First-principles data

LiRhO2 (Fd-3m) / r2SCAN+rVV10 / B_0 137 GPa
CaCd2O3 (P-3m1) / HSE06 / computed E_g 2.33 eV
GdScS3 (Pnma) / r2SCAN (remark: the magnetic order is undecided) / maximum local magnetic moment 6.97 μB / magnetisation μ_0M 0.00 T / lowest energy among non-FM spin configurations, referenced to FM 0.0 meV per magnetic atom
TmAgW2O8 (P2/c), (010) surface plane / r2SCAN (remark: 4f levels left out) / ionization potential (semilocal DFT) 6.24 eV / electron affinity at the semilocal level 4.03 eV